orthorhombic Y2Ni2Zn [Immm, #71] (shear strain of +1.5% between the [100] and [010] directions) was studied in vdW-DF2, where its electronic density of states near the Fermi level (within about 0.2 eV) equals 0.708 states/eV per atom.
tetragonal CsBe4As3 [P4/mmm, #123] (fixed CsBe4P3 cell) was studied in DFT (PBEsol) (remark: doubtful: the gap is so narrow that the bands may be crossed or inverted), where its calculated direct band gap equals 0.485 eV.